First-principles data

| Formula | Symmetry | Functional | Remark | Result |
|---|---|---|---|---|
| Ni8GeSi7 | P-1 | DFT (r2SCAN) | the crystal is unstable | energy liberated by reaction with solid Al 0.93 eV per Al atom |
| SnLa4Sb2 | #122 | DFT (r2SCAN) | the crystal is unstable | energy liberated by reaction with solid Al 0.81 eV per Al atom |
| scheelite-type ZrGeO4 | - | DFT (r2SCAN) | - | energy liberated by reaction with solid Al 4.09 eV per Al atom; mass of Al taken up in step 1 relative to initial sample mass 15.8 % |
| MnY2C4 | #72 | DFT (r2SCAN) | the crystal is unstable | energy liberated by reaction with solid Al 0.87 eV per Al atom |